With HSE06-D3(BJ)//r2SCAN+rVV10, we obtain for the reaction N-H* + N-Ti(OiPr)3* → (N)2Ti(OiPr)2* + iPrOH (later ligand exchange; following N-H* + Ti(OiPr)4 → N-Ti(OiPr)3* + iPrOH; the grafted Ti is bonded to one NH of the surface) on β-Si3N4(0001) functionalized with 6.0 NH2 and 6.0 NH per square nanometer (calculated in a cell of 1.50 square nanometers) (remark: r2SCAN+rVV10 missed its lab check on barriers; may be largely strain) an activation energy of 1.16 eV, a reverse barrier from the adsorbed products of 0.27 eV and an overall energy barrier including desorption (largest rise from any state to a subsequent one) of 1.51 eV.

With rev-vdW-DF2//r2SCAN+rVV10, we obtain for the reaction O-H* + SnMe(NMe2)3 → O-SnMe(NMe2)2* + HNMe2 (first ligand exchange) on (101) surface of α-cristobalite SiO2 with 4.9 Q³ silanols per nm² (calculated in a cell of 1.63 square nanometers) (remark: r2SCAN+rVV10 missed its lab check on barriers; a barrierless path may exist) an activation energy from the adsorbed state of 0.08 eV, an energy of the transition state with respect to the infinitely separated reactants of -1.25 eV, a reverse barrier from the adsorbed products of 0.61 eV and an overall energy barrier including desorption (largest rise from any state to a subsequent one) of 0.52 eV.

Calculations on the etch step (*Ge)2(*GeH)Ge• + CCl4(g) → (*Ge)2(*GeH)GeCl + CCl3(g) (the dangling bond taking Cl from CCl4) on Ge(100)(2×1) with two H atoms per dimer (one on each Ge) (computational cell spanning 1.28 nm² in the surface plane) with rev-vdW-DF2//r2SCAN+rVV10 (remark: r2SCAN+rVV10 missed its lab check on barriers; semilocal DFT tends to lower or remove radicals' barriers) yield an activation energy from the adsorbed state of 0.00 eV, an E_TS (relative to separated reactants) of -0.32 eV, a reverse barrier from the adsorbed products of 0.64 eV and an overall energy barrier (largest increase from any state to a subsequent one, including desorption) of 0.23 eV.